Calculated properties

Crystal, Space group, System, Functional, Formation energy E_f [eV]
In2GaP2As, "Cm, #8", "As_In⁰ center (next to 1 As and 3 P), 36-atom cell, from the pure elements", DFT (r2SCAN), 2.30